Calculations on Ru2Y3Si4 (C2/m, no. 12) with r2SCAN yield a calculated band-gap energy of 0.00 eV.

Calculations on ZnGdAsO (P4/nmm, no. 129) with r²SCAN shifted to the HSE06 gap yield a refractive index n (λ → ∞) of 3.00, an ion-clamped dielectric constant of 9.01, a refractive index at 589 nm of 3.36, a birefringence Δn at long wavelengths of 0.161, an optical birefringence at 589 nm of 0.296 and an energy at which direct absorption first reaches 1 per micrometre of 2.40 eV.

With r2SCAN, we obtain for beta-Cu4Ti a number of electrons in occupied 3d states per Ti atom of 3.1, a centre of gravity of the occupied Ti 3d states with respect to the Fermi energy of -2.24 eV, a number of electrons in occupied 3d states per Cu atom of 9.7 and a centre of gravity of the occupied Cu 3d states with respect to the Fermi energy of -3.42 eV.

With r2SCAN, we obtain for Ni5Pt2Ga2 (C2/m) a saturation magnetization of 0.22 T and an electron spin polarisation at ε_F of -55 %.